Simulation summary

activated complex for oxygen diffusion into the (110) face of NiAl terminated by aluminum and nickel, θ_O = 5.7 nm⁻² (4 atoms/cell), least-bound adatom between its lowest on-surface minimum and its lowest subsurface minimum at depth ≤ 2.15 Å, rest of the adlayer still adsorbed by rev-vdW-DF2 (remark: the saddle leads to a state with another adatom moved) -> Bader effective charge of O -1.44 e
(CH$_3$)$_3$CN on the Si-precovered (16.9 atoms nm⁻²), Si-terminated tetragonal MoSi$_2$(112) surface, supercell area of 1.24 nm² by rev-vdW-DF2 (remark: the surface itself rearranges; the layer rearranges into a lower form than its reference) -> net Bader charge of the adsorbate -1.48 e, work function shift upon adsorption -0.45 eV, ω$_{max}$ of the adsorbate (harmonic) 3007 cm⁻¹